Crystal  System  Functional  Remark  Result
clean ruthenium (0001) surface  reaction Ru(EtCp)2 → C14H17Ru* + H* (by C-H scission; Ru(EtCp)2 = bis(ethylcyclopentadienyl)ruthenium) at a full inhibitor layer of methoxytrimethylsilane (bound by SiMe3(OMe) → SiC4H11O* + ½ H2; 2.5 per nm²), less one molecule per cell,, supercell area 1.57 nm², p_gas = 10 Pa  transition-state theory on r2SCAN+rVV10  not checked against measurements; a higher saddle may lie on the way; with estimated vibrations  Arrhenius activation energy of the reaction from the adsorbed state (250 °C) 0.52 eV; log10 of the prefactor of the reaction from the adsorbed state in s⁻¹ (250 °C) 12.8; log10 of the rate constant of the reaction from the adsorbed state in s⁻¹ (250 °C) 7.8; log10 of the reverse rate constant in s⁻¹ (250 °C) 5.9; log10 of the reaction probability per collision (250 °C) -0.9
a-SiOCN (11 at.% H, Si40O40N18C10H14 supercell)  one triplet O2 molecule, most favorable site in one cell, center to nearest glass atom 2.77 Å before insertion, shortest contact after insertion 2.52 Å for O–H, no thermal motion  r2SCAN+rVV10  the glass is a bond-switching model; the search can miss sites where the gas takes an electron or reacts  Bader charge of the molecule -0.02 e; share of the free molecule's spin that stays on it 0.99; bond length in the molecule 1.224 Å; largest displacement of an atom of the glass 0.03 Å; strain energy of the glass 0.00 eV
isolated slab with 8 metal-atom layers built from bulk P21/c Hf0.5Zr0.5O2 in the (001) orientation  ordered in alternate Hf and Zr planes, lattice relaxed in the film plane, areas from the initial cut, zero adsorbate coverage  r2SCAN+rVV10  this method missed its lab check  change from the bulk in the spacing between cation layers 7 and 8 (counted from the face with the higher vacuum level) 0.8 %
H loss from C6H6* to give H* and cyclic CCHCHCHCHCH* on Mo(111)  -  RPBE//rev-vdW-DF2  not checked against measurements  reaction energy (each species adsorbed separately) 0.18 eV